Calculated properties

the gas-phase ligand exchange PtH2F4 + AlH3 → PtH3F3 + AlH2F was studied in ωB97X-D3(BJ), where its bond length r(Pt–F) (reactant 1, reacting bond) equals 2.10 Å, its Mayer bond order of the reacting Pt-F bond in the first reactant equals 0.38, its Hirshfeld atomic charge on platinum in reactant 1 equals 0.69 e, its d(Al–H) of the reacting bond in the second reactant equals 1.59 Å, its Mayer bond index for the Al-H bond that reacts in the second reactant equals 0.95 and its Al Hirshfeld charge (reactant 2) equals 0.49 e.

Within ωB97X-D3(BJ), the gas-phase protolysis Pt(MeCp)(CH3)2F + HF → Pt(MeCp)(CH3)F2 + CH4 is found to have a r(Pt–F) for the bond formed in the first product of 1.96 Å, a MBO of the newly formed Pt–F bond in product 1 of 0.65, a q_Pt (Hirshfeld, product 1) of 0.59 e, a length of the newly formed H–C bond in the second product of 1.10 Å and a Mayer bond index for the H-C bond formed in the second product of 1.00.